Calculated properties

* hexagonal Ni$_3$Mg(0001) (P6$_3$/mmc, hexagonal), 8.2 Å film: DFT (r2SCAN) average nearest-neighbor distance ⟨d$_{NN}$⟩ 2.461 Å, film thickness measured between the outermost atomic centers 6.644 Å, separation of the closest pair of atoms 2.426 Å
* rhombohedral TiWHf$_2$C$_4$(11$\bar{2}$0) (R3m, rhombohedral), 6.3 Å film: DFT (r2SCAN) average nearest-neighbor distance ⟨d$_{NN}$⟩ 2.076 Å, film thickness measured between the outermost atomic centers 4.803 Å, separation of the closest pair of atoms 1.986 Å
* orthorhombic Al$_2$AuMg$_8$(001) (Immm, orthorhombic), 7.1 Å film: DFT (r2SCAN) average nearest-neighbor distance ⟨d$_{NN}$⟩ 2.854 Å, film thickness measured between the outermost atomic centers 5.380 Å, separation of the closest pair of atoms 2.742 Å
* orthorhombic InRh$_3$Mg$_2$(010) (Cmmm, orthorhombic), 13.2 Å film: DFT (r2SCAN) average nearest-neighbor distance ⟨d$_{NN}$⟩ 2.688 Å, film thickness measured between the outermost atomic centers 11.21 Å, separation of the closest pair of atoms 2.669 Å
* rhombohedral Fe$_3$Ge$_2$(10$\bar{1}$1) (R$\bar{3}$m, rhombohedral), 4.2 Å film: DFT (PBEsol) average nearest-neighbor distance ⟨d$_{NN}$⟩ 2.361 Å, film thickness measured between the outermost atomic centers 3.459 Å, separation of the closest pair of atoms 2.318 Å
* Sr2NbN3 (C2/c), (001) surface, 12.5 Å film: hybrid DFT (HSE06) average nearest-neighbor distance ⟨d$_{NN}$⟩ 2.116 Å, film thickness measured between the outermost atomic centers 11.26 Å, separation of the closest pair of atoms 1.840 Å
* ScMn2Ga4 (I4/mmm), (101) surface, 4.0 Å film: DFT (r2SCAN) average nearest-neighbor distance ⟨d$_{NN}$⟩ 2.573 Å, film thickness measured between the outermost atomic centers 2.449 Å, separation of the closest pair of atoms 2.468 Å
* Ca4SnP (P4/mmm), (101) surface, 16.4 Å film: DFT (r2SCAN) average nearest-neighbor distance ⟨d$_{NN}$⟩ 3.041 Å, film thickness measured between the outermost atomic centers 14.69 Å, separation of the closest pair of atoms 2.954 Å
* monoclinic Co$_2$Fe(110) (C2/m, monoclinic), 6.8 Å film: DFT (PBEsol) average nearest-neighbor distance ⟨d$_{NN}$⟩ 2.386 Å, film thickness measured between the outermost atomic centers 5.153 Å, separation of the closest pair of atoms 2.363 Å
* tetragonal ordered Cd$_{0.8}$Hg$_{0.2}$Se(100) (I$\bar{4}$m2, tetragonal), 8.6 Å film: hybrid DFT (HSE06) average nearest-neighbor distance ⟨d$_{NN}$⟩ 2.603 Å, film thickness measured between the outermost atomic centers 6.963 Å, separation of the closest pair of atoms 2.591 Å
* tetragonal NiRh$_4$(101) (I4/mmm, tetragonal), 7.9 Å film: DFT (r2SCAN) average nearest-neighbor distance ⟨d$_{NN}$⟩ 2.524 Å, film thickness measured between the outermost atomic centers 7.118 Å, separation of the closest pair of atoms 2.463 Å
* cubic Cu$_3$Si(111) (Pm$\bar{3}$m, cubic), 4.2 Å film: DFT (r2SCAN) average nearest-neighbor distance ⟨d$_{NN}$⟩ 2.509 Å, film thickness measured between the outermost atomic centers 2.120 Å, separation of the closest pair of atoms 2.509 Å
* orthorhombic IrMgP(100) (Pnma, orthorhombic), 9.5 Å film: DFT (r2SCAN) average nearest-neighbor distance ⟨d$_{NN}$⟩ 2.407 Å, film thickness measured between the outermost atomic centers 10.20 Å, separation of the closest pair of atoms 2.219 Å
* tetragonal Al$_4$NiLa$_2$Ge$_2$(101) (I4/mmm, tetragonal), 12.4 Å film: DFT (r2SCAN) average nearest-neighbor distance ⟨d$_{NN}$⟩ 2.639 Å, film thickness measured between the outermost atomic centers 11.51 Å, separation of the closest pair of atoms 2.352 Å
* monoclinic Ca$_2$N$_2$S(010) (C2/c, monoclinic), 3.9 Å film: DFT (r2SCAN) average nearest-neighbor distance ⟨d$_{NN}$⟩ 1.960 Å, film thickness measured between the outermost atomic centers 2.312 Å, separation of the closest pair of atoms 1.238 Å
* tetragonal Cu$_4$Au$_5$Ge(110) (P4/mmm, tetragonal), 4.4 Å film: DFT (r2SCAN) average nearest-neighbor distance ⟨d$_{NN}$⟩ 2.586 Å, film thickness measured between the outermost atomic centers 2.836 Å, separation of the closest pair of atoms 2.557 Å
* NbVO5 (P21/m), (010) surface, 7.4 Å film: hybrid DFT (HSE06) average nearest-neighbor distance ⟨d$_{NN}$⟩ 1.719 Å, film thickness measured between the outermost atomic centers 5.982 Å, separation of the closest pair of atoms 1.562 Å
* monoclinic PbMgS$_2$(100) (C2/m, monoclinic), 22.5 Å film: hybrid DFT (HSE06) average nearest-neighbor distance ⟨d$_{NN}$⟩ 2.639 Å, film thickness measured between the outermost atomic centers 19.96 Å, separation of the closest pair of atoms 2.560 Å
* YPt4Ge, (001) film, about 14 Å thick (on the ordered crystal's own axes), with La for the outermost Y: DFT (PBEsol) average nearest-neighbor distance ⟨d$_{NN}$⟩ 2.588 Å, vertical distance between the top and bottom atoms 11.93 Å, first-neighbor distance from a substitutional site to the film's host atoms 2.916 Å
* trigonal Ni$_2$PtCo$_3$(11$\bar{2}$0) (P3m1, trigonal), 5.1 Å film: DFT (r2SCAN) average nearest-neighbor distance ⟨d$_{NN}$⟩ 2.372 Å, film thickness measured between the outermost atomic centers 4.215 Å, separation of the closest pair of atoms 2.299 Å
* orthorhombic Al$_2$CuAu$_6$(001) (Fmmm, orthorhombic), 6.2 Å film: DFT (r2SCAN) average nearest-neighbor distance ⟨d$_{NN}$⟩ 2.664 Å, film thickness measured between the outermost atomic centers 4.152 Å, separation of the closest pair of atoms 2.650 Å
* tetragonal Cu$_3$Ag$_7$(110) (P4/mmm, tetragonal), 8.1 Å film: DFT (r2SCAN) average nearest-neighbor distance ⟨d$_{NN}$⟩ 2.678 Å, film thickness measured between the outermost atomic centers 6.245 Å, separation of the closest pair of atoms 2.415 Å
* orthorhombic AlInPAs(010) (Pmm2, orthorhombic), 10.2 Å film: hybrid DFT (HSE06) average nearest-neighbor distance ⟨d$_{NN}$⟩ 2.460 Å, film thickness measured between the outermost atomic centers 8.602 Å, separation of the closest pair of atoms 2.366 Å
* hexagonal Cu$_3$Pt(0001) (P6$_3$/mmc, hexagonal), 6.3 Å film: DFT (r2SCAN) average nearest-neighbor distance ⟨d$_{NN}$⟩ 2.572 Å, film thickness measured between the outermost atomic centers 4.202 Å, separation of the closest pair of atoms 2.560 Å
* tetragonal PtCs$_2$F$_4$Cl$_2$(100) (I4/mmm, tetragonal), 3.5 Å film: hybrid DFT (HSE06) average nearest-neighbor distance ⟨d$_{NN}$⟩ 2.289 Å, film thickness measured between the outermost atomic centers 2.565 Å, separation of the closest pair of atoms 1.958 Å
* Rb2NaRhBr6 (P-3m1), (10-10) surface, 12.7 Å film: hybrid DFT (HSE06) average nearest-neighbor distance ⟨d$_{NN}$⟩ 2.738 Å, film thickness measured between the outermost atomic centers 10.63 Å, separation of the closest pair of atoms 2.499 Å
* HfRh2Al5 (I4/mmm), (100) surface, 10.1 Å film: DFT (r2SCAN) average nearest-neighbor distance ⟨d$_{NN}$⟩ 2.553 Å, film thickness measured between the outermost atomic centers 8.228 Å, separation of the closest pair of atoms 2.436 Å
* tetragonal Al$_2$SiS(110) (I$\bar{4}$2d, tetragonal), 3.9 Å film: hybrid DFT (HSE06) average nearest-neighbor distance ⟨d$_{NN}$⟩ 2.320 Å, film thickness measured between the outermost atomic centers 2.984 Å, separation of the closest pair of atoms 2.263 Å
* tetragonal Hg$_4$CdSSe$_4$(100) (I$\bar{4}$m2, tetragonal), 6.4 Å film: DFT (r2SCAN) average nearest-neighbor distance ⟨d$_{NN}$⟩ 2.591 Å, film thickness measured between the outermost atomic centers 4.754 Å, separation of the closest pair of atoms 2.504 Å
* orthorhombic HfCu$_2$BaSe$_4$(100) (I222, orthorhombic), 12.6 Å film: hybrid DFT (HSE06) average nearest-neighbor distance ⟨d$_{NN}$⟩ 2.538 Å, film thickness measured between the outermost atomic centers 13.08 Å, separation of the closest pair of atoms 2.334 Å
* Sn$_2$CuAuPd, thin film exposing the (11$\bar{2}$0) face, about 9 Å thick (on the ordered crystal's own axes), with Sb for the outermost Sn: DFT (PBEsol) average nearest-neighbor distance ⟨d$_{NN}$⟩ 2.645 Å, vertical distance between the top and bottom atoms 7.087 Å, first-neighbor distance from a substitutional site to the film's host atoms 2.577 Å
* orthorhombic PtYbGe(010) (Pnma, orthorhombic), 4.4 Å film: DFT (r2SCAN) average nearest-neighbor distance ⟨d$_{NN}$⟩ 2.612 Å, film thickness measured between the outermost atomic centers 2.455 Å, separation of the closest pair of atoms 2.471 Å